| Crystal | Space group | System | Functional | Remark | Result |
|---|---|---|---|---|---|
| thortveitite (scandium disilicate) | #12 | +2.4% biaxial strain in the (001) plane, other dimensions held | DD-r2SCANH | - | computed band gap 7.76 eV |
| strontium plumbate (SrPbO₃) | #12 | - | DFT (PBEsol) | without LO-TO splitting | highest zone-center phonon 585 cm⁻¹ |